Calculated properties

compound  space group  case  functional  remark  result
cubic Ge  Fd-3m  brittle cleavage parallel to the (111) crystallographic plane, bulk interplanar distance at the cut d = 2.46 Å  r2SCAN  -  broken-bond density 7.2 per nm²; elastic stiffness C′_33 (x′_3 along the plane normal) 160 GPa
monoclinic Ga2O3  C2/m  brittle cleavage parallel to the (101) crystallographic plane, β-Ga2O3 structure, b < c < a, β = 104°, corrugated cleavage with an interlock depth of 1.27 Å, both surfaces Ga-terminated  r2SCAN  this cut was chosen for its relaxed work, and a flat one may break fewer bonds  broken-bond density 13.3 per nm²